According to PET-OMAD-S (machine-learned potential), MgZnC2N4 (R-3m) (1 + 1 superlattice) has a bulk modulus B0 of 111 GPa.

According to HSE, Cu₂CdTiS₂Se₂ (C2) has a theoretical band gap Eg of 1.57 eV.